Computed values

Task: estimate the DFT-HSE06 result for AlFeGd3S7 in P6_3.
Answer: computed energy gap 2.44 eV

Q: What does DFT-r2SCAN give for Pt3RuY2Si4 in P-4m2?
A: The Y 4d orbital occupancy per atom is 2.1, the occupied Y 4d band centre relative to E_F is -3.00 eV, the Ru 4d orbital occupancy per atom is 7.5, the occupied Ru 4d band centre relative to E_F is -2.67 eV, the Pt 5d orbital occupancy per atom is 8.9 and the occupied Pt 5d band centre relative to E_F is -4.84 eV.

Task: estimate the DFT-r2SCAN result for IrCr2 in Fd-3m.
Answer: computed energy gap 0.00 eV

Task: estimate the DFT-r2SCAN result for NiZnGa in Amm2.
Answer: Ni 3d orbital occupancy per atom 8.9, occupied Ni 3d band centre relative to E_F -2.37 eV, Zn 3d orbital occupancy per atom 10, occupied Zn 3d band centre relative to E_F -7.59 eV, Ga 4s orbital occupancy per atom 1.4 and occupied Ga 4s band centre relative to E_F -6.90 eV

Task: estimate the r2SCAN+U result for MoCdSbO6 in P4_2nm.
Answer: magnetization M 0.00 μB per atom

Q: What does DFT-r2SCAN give for Eu2SnS4 in Pbam?
A: The shortest Sn–S bond length is 2.54 Å and the shortest Eu–S bond length is 2.89 Å.

Q: What does DFT-r2SCAN give for ScPdPt6 in P4/mmm?
A: The total DOS at the Fermi energy calculated with SOC is 1.07 per eV per atom.

Q: What does DFT-r2SCAN give for TiNaKO3 in C2/c?
A: The mean atoms-in-molecules (AIM) charge on K is 0.84 e, the mean atoms-in-molecules (AIM) charge on Na is 0.87 e, the mean atoms-in-molecules (AIM) charge on Ti is 2.22 e and the mean atoms-in-molecules (AIM) charge on O is -1.31 e.

Task: estimate the DFT-r2SCAN result for BiRaKO4 in I4mm.
Answer: valence-band hole effective mass within the ab plane 5.2 m_0 and hole effective mass along the c axis 5.0 m_0

Q: What does DFT-r2SCAN give for beta-NaFeO2-type ZnGeN2?
A: The bulk elastic modulus is 186 GPa.

Q: What does DFT-r2SCAN give for Gd-155 Mossbauer data on AgGdPbS3 in C2/m?
A: The δ(Gd) relative to the SmPd3 source is 0.51 mm/s, the Gd quadrupole coupling constant is 0.83 mm/s, the V_zz(Gd) is 1.89 ×10²¹ V/m² and the asymmetry parameter η of the Gd EFG tensor is 0.28.

Task: estimate the DFT-HSE06 result for ULa3Cs4Se8 in R-3m.
Answer: computed energy gap 1.25 eV